Simulation summary

| crystal | symmetry | system | theory | remark | result |
|---|---|---|---|---|---|
| low quartz (silica) | - | oxygen vacancy paired with magnesium on the silicon site, charge +1, spin 1/2, about C1 symmetry, nucleus: O with 1 Si at 1.67 Å and 1 Mg at 1.96 Å, with the most spin | r2SCAN on HSE06 geometries | HSE06, which gave the structure, may spread the hole too far; in a test radical the isotropic part was over 25% off the all-electron value | ¹⁷O isotropic hyperfine coupling constant -78.5 MHz; ¹⁷O dipolar hyperfine coupling T (A∥ = a_iso + 2T) -105 MHz |
| anatase titanium dioxide | I41/amd | copper on the titanium site, charge +2, spin 5/2, about Cs symmetry, nucleus: O with 2 Ti at 1.92 to 1.95 Å and 1 Cu at 1.98 Å, 1.98 Å from the atom with the most spin, mean of 2 alike | PBEsol on HSE06 geometries | a lower, rearranged state exists | ¹⁷O isotropic hyperfine coupling constant -13.0 MHz; ¹⁷O dipolar hyperfine coupling T (A∥ = a_iso + 2T) -4.41 MHz; ¹⁷O quadrupole coupling constant -4.19 MHz; N↑ − N↓ in the atom's Voronoi cell 0.190 electrons |
| baddeleyite-type hafnium oxide | - | tungsten on the hafnium site, charge -1, spin 3/2, about C1 symmetry, nucleus: O with 3 Hf at 2.07 to 2.13 Å and 1 W at 2.72 Å, 2.72 Å from the atom with the most spin | DD-PBE0 on HSE06 geometries | - | ¹⁷O isotropic hyperfine coupling constant -14.2 MHz; ¹⁷O dipolar hyperfine coupling T (A∥ = a_iso + 2T) -1.83 MHz; ¹⁷O quadrupole coupling constant 1.73 MHz; N↑ − N↓ in the atom's Voronoi cell 0.062 electrons |
| alpha-alumina | R-3c | aluminum self-interstitial, charge 0, spin 1/2, about C3 symmetry, nucleus: O with 4 Al at 1.83 to 2.02 Å, 3.67 Å from the atom with the most spin, mean of 3 alike | r2SCAN on HSE06 geometries | the state is in doubt; in a test radical the isotropic part was over 25% off the all-electron value | ¹⁷O isotropic hyperfine coupling constant -4.83 MHz; ¹⁷O dipolar hyperfine coupling T (A∥ = a_iso + 2T) -0.41 MHz |
| zincite (zinc oxide) | - | zinc vacancy paired with copper on the zinc site, charge 0, spin 3/2, about C1 symmetry, nucleus: O with 3 Zn at 2.00 to 2.01 Å, 3.89 Å from the atom with the most spin | r2SCAN on HSE06 geometries | another electronic state than HSE06's; sensitive to the k-mesh; in a test radical the isotropic part was over 25% off the all-electron value | ¹⁷O isotropic hyperfine coupling constant -23.1 MHz; ¹⁷O dipolar hyperfine coupling T (A∥ = a_iso + 2T) -27.9 MHz |
| InGaZnO4 | P2/m | Al on Zn's site next to N on O's site, Ga and Zn ordered in rows, charge +1, spin 1/2, on the O site with 2 Ga and 2 Zn at a mean 2.03 Å, about Cs symmetry, nucleus: O with 2 Ga at 1.89 to 2.17 Å and 2 Zn at 1.96 to 1.99 Å, 2.81 Å from the atom with the most spin, mean of 2 alike | r2SCAN on HSE06 geometries | in a test radical the isotropic part was over 25% off the all-electron value | ¹⁷O isotropic hyperfine coupling constant -11.3 MHz; ¹⁷O dipolar hyperfine coupling T (A∥ = a_iso + 2T) -5.71 MHz |
| Si2N2O | Cmc21 | C on N's site next to a vacancy of N, charge -1, spin 1/2, about C1 symmetry, nucleus: O with 2 Si at 1.62 to 1.64 Å, 1.64 Å from the atom with the most spin | DFT-HSE06 | - | ¹⁷O isotropic hyperfine coupling constant -32.0 MHz; ¹⁷O dipolar hyperfine coupling T (A∥ = a_iso + 2T) -6.61 MHz; ¹⁷O quadrupole coupling constant -5.31 MHz; asymmetry of the EFG tensor 0.21; N↑ − N↓ in the atom's Voronoi cell 0.041 electrons; PAW-sphere s spin population of the atom 0.004 electrons |
| bixbyite indium oxide | Ia-3 | fluorine interstitial paired with germanium on the indium site, charge +1, spin 1/2, on the In site with 6 O at a mean 2.18 Å, about C1 symmetry, nucleus: O with 1 Ge at 1.89 Å and 2 In at 2.29 to 2.37 Å, with the most spin | DFT-HSE06 | a lower, rearranged state exists | ¹⁷O isotropic hyperfine coupling constant -51.9 MHz; ¹⁷O dipolar hyperfine coupling T (A∥ = a_iso + 2T) -125 MHz; ¹⁷O quadrupole coupling constant -11.9 MHz; asymmetry of the EFG tensor 0.50; N↑ − N↓ in the atom's Voronoi cell 0.811 electrons; PAW-sphere s spin population of the atom 0.012 electrons |
| β-Ga2O3 | C2/m | C on O's site next to a vacancy of O, charge +1, spin 1/2, on the O site with 3 Ga at a mean 1.91 Å and the O site with 4 Ga at a mean 2.01 Å, about Cs symmetry, nucleus: O with 4 Ga at 1.87 to 2.18 Å, 2.83 Å from the atom with the most spin, mean of 2 alike | r2SCAN on HSE06 geometries | this charge is never the stable one; in a test radical the isotropic part was over 25% off the all-electron value | ¹⁷O isotropic hyperfine coupling constant -8.18 MHz; ¹⁷O dipolar hyperfine coupling T (A∥ = a_iso + 2T) -3.14 MHz |